DFT results

transition-state theory on optB88-vdW//r2SCAN+rVV10 (no better than guessing on published processes) run on clean Ru(0001) vs. amorphous SiO₂ with 4.1 OH/nm², initial uptake of (1-ethyl-1,4-cyclohexadiene)(ethylbenzene)ruthenium after the inhibitor 3-hexyne (100 Pa; a layer with a one-molecule gap in each cell wherever it stays), precursor at 10 Pa (remark: r2SCAN+rVV10 missed its lab check on sticking probabilities; first steps on ideal surfaces, not a film's selectivity; one patch of a glass that a learned potential made; the limits are for a further step that takes 1 s or no time; the reference surface relaxed to a lower form; the slab has a lower form; this approach missed its lab check on selectivity; uptake on Ru(0001) is rough; uptake on SiO2 is rough) finished: lower bound on the uptake rate on Ru(0001) relative to that on SiO₂ at 250 °C, as log10 = -42.8, lower bound on the uptake rate on Ru(0001) relative to that on SiO₂ at 350 °C, as log10 = -36.5, upper end of the range of log10(rate on Ru(0001) / rate on SiO₂) for uptake at 250 °C = -38.2, upper end of the range of log10(rate on Ru(0001) / rate on SiO₂) for uptake at 350 °C = -30.7